rev-vdW-DF2 predicts that the band of the rock of CH3 bonded to Si (mixed with the antisymmetric Si-C stretch of CH3 bonded to Si; the 2nd highest in wavenumber of 3 such; 2 modes per cell) at the reacting site before the step O-SiMe3* + ZrCl4 → O-ZrCl3* + SiMe3Cl (earlier: SiMe3(NMe2) binds at O-H and loses NMe2 as HNMe2) on α-cristobalite SiO$_{2}$(101) with a single-silanol density of 4.9 nm⁻² (1.6 nm² surface cell) (remark: not checked against measurements) has an IR intensity per cell with the field normal to the surface of 0.3 km/mol.